{"formula": "Ni", "sg": "Fm-3m", "case": "free-standing 3 nm thick (111) film, 15 atomic layers, 300 K, current along [10-1], by projection on atomic spheres", "xc": "DFT (PBEsol)", "share of the ballistic conductance carried by surface states (over 75% of their weight within 5 Å of the surface) [%]": 0.0}
{"formula": "Os", "sg": "P63/mmc", "case": "suspended (11-20)-oriented film, 3.01 nm in thickness,, 22 atomic layers, 300 K, current along [0001], by projection on atomic spheres", "xc": "r2SCAN meta-GGA", "remark": "magnetic here, unlike the bulk, perhaps spuriously; functionals differ widely on its moments", "share of the ballistic conductance carried by surface states (over 75% of their weight within 5 Å of the surface) [%]": 5}
{"formula": "Al2Cu", "sg": "I4/mcm", "case": "suspended (110)-oriented film, 3.11 nm in thickness,, 29 atomic layers, both faces Al-terminated and cut 1.35 Å above the next Al layer, with 4.9 H atoms/nm² adsorbed in an ordered layer on the top face, 300 K, current along [001], by projection on atomic spheres", "xc": "r2SCAN meta-GGA", "share of the ballistic conductance carried by surface states (over 75% of their weight within 5 Å of the surface) [%]": 0.0}